Ag (space group Fm-3m)
functional: r2SCAN
temperature coefficient of resistivity at 300 K: 0.35 % per K
specific electrical resistance at 77 K: 0.34 uOhm cm
lowest 8 nm nanowire resistivity among the three axes at 300 K: 13 uOhm cm
current-weighted average electron MFP ⟨ℓ⟩ at 300 K: 49 nm
Drude relaxation time at 300 K: 32 fs
electron thermal conductivity k_e at 300 K (WF law): 410 W/m-K

Al2Cu2Te3S (space group C2)
functional: r2SCAN+rVV10
specific heat c_v at 298 K: 0.309 kJ/(kg K)

ZnH4C4O4 (space group C2)
functional: r2SCAN
remark: signs depend on the cell's orientation
nonlinear optical coefficient d16: 0.82 pm/V
nonlinear optical coefficient d23: -0.67 pm/V
nonlinear optical coefficient d22: -0.50 pm/V
nonlinear optical coefficient d14: 0.25 pm/V

Ti2Ta2In (space group I4/mmm)
functional: PBEsol+SOC
highest phonon energy ħω_max: 31 meV